Ta2Si (space group I4/mcm, tetragonal), Fe substituting for Si, 1 in 8; HSE06 (remark: doubtful: it includes the strain energy of another functional's geometry); energy of substitution 2.2 eV
BeSrSbH (space group P3m1, trigonal), As substituting for Sb, 1 in 9; SCAN (remark: doubtful: it includes the strain energy of another functional's geometry); energy of substitution -0.4 eV
CdC2O4 (space group P21/c, monoclinic), Si substituting for C, 1 in 8; r2SCAN+D4; energy of substitution -2.0 eV
Sn3Cu4Au (space group Pmm2, orthorhombic), Pt substituting for Au, 1 in 4; SOGGA (remark: doubtful: it includes the strain energy of another functional's geometry); energy of substitution 0.2 eV